Calculated properties

ordered W₀.₂₅Mo₀.₇₅ (No. 12)
functional: EAM (force field)
B_0: 295 GPa

Ti₂NbVO₈ (No. 21)
functional: PET-OMat-S (machine-learned potential)
B_0: 170 GPa

MgSiO₃ (No. 12)
functional: rigid-ion Morse (force field)
B_0: 145 GPa
measured: MgSiO3 (perovskite): bulk modulus = 261 GPa (298 K, isothermal, converted from adiabatic, Brillouin spectroscopy)

Ni₂Cu₅ (No. 12)
functional: MACE-MPA-0 (machine-learned potential)
B_0: 143 GPa

In₄Ga₄P₂SbAs₅ (No. 42)
functional: PET-OMat-S (machine-learned potential)
B_0: 53 GPa

Sc₅InN₆ (No. 65)
functional: DFT (PBE)
B_0: 192 GPa

Zn2SnGeO6 (R3)
functional: DFT (PBE)
B_0: 142 GPa

AgAu (P4/mmm)
functional: DFT (PBEsol)
remark: doubtful
B_0: 147 GPa

ScAlCl₆ (No. 148)
functional: PET-OMat-S (machine-learned potential)
B_0: 26 GPa

Y₄PN₃ (No. 221)
functional: DFT (PBE)
B_0: 126 GPa

Al4As3P (P-43m)
functional: PET-MAD-S 1.6+D3(BJ) (machine-learned potential)
B_0: 73 GPa

MnZnTe₂ (No. 164)
functional: MACE-MPA-0 (machine-learned potential)
B_0: 48 GPa

alpha-Ge
functional: revPBE
B_0: 57 GPa
measured: bulk modulus = 74.9 GPa (298 K)

Sc₃InGa₂N₆ (No. 10)
functional: PET-MAD-S 1.6 (machine-learned potential)
B_0: 211 GPa

Mo₃WGe₄Si₄ (No. 107)
functional: PET-OMat-S (machine-learned potential)
B_0: 177 GPa

ordered Zn₀.₇₅Cd₀.₂₅O (No. 215)
functional: DFT (PBE)
B_0: 119 GPa

ordered GaSb₀.₇₅As₀.₂₅ (No. 215)
functional: CHGNet 0.3.0 (machine-learned potential)
B_0: 35 GPa

TiNiSi (No. 129)
functional: MACE-MPA-0 (machine-learned potential)
B_0: 161 GPa

CaPbHfTiO6 (Pm)
functional: MACE-MPA-0 (machine-learned potential)
B_0: 120 GPa

InGa3Sb4 (P-43m)
functional: PET-OMat-S+D3(BJ) (machine-learned potential)
B_0: 47 GPa

In₈AsP₃Sb₄ (No. 156)
functional: PET-OMAD-S (machine-learned potential)
B_0: 49 GPa

Pb₄CdSTe₄ (No. 160)
functional: PET-OMat-S (machine-learned potential)
B_0: 39 GPa

SnSiGe₂O₈ (No. 71)
functional: SevenNet-l3i5+D3(BJ) (machine-learned potential)
B_0: 209 GPa

Sn₃Si₄ (No. 160)
functional: PET-OMAD-S (machine-learned potential)
B_0: 58 GPa